Computed values

Formula  Space group  Case  Theory  Result
Si5C  P-6m2  Si-site Al (AlSi) (site 3 of 5), 1 of 30 replaced  GFN1-xTB (tight binding)  density of states within about 0.4 eV of the Fermi level 0.142 states/eV per atom
SnTiSe4  P2/m  free-standing 2D crystal, 1L  r²SCAN  work function 5.9 eV